Computed values

crystal, space group, functional, result, measured
strontium zinc oxide SrZn7O8, P3m1, r²SCAN, volume 12.8 Å³/atom, -
manganese iridium cobalt germanide MnIrCoGe, F-43m, HSE12s, theoretical band gap 0.00 eV, -
FePt, Pmma, HSE, theoretical band gap 0.00 eV, "FePt (P4/mmm): band gap = 0 eV (metallic, no gap)"
Zr3Fe2Cu intermetallic, Cmmm, DFT-LDA, density of states within about 0.2 eV of the Fermi level 0.737 states/eV per atom, -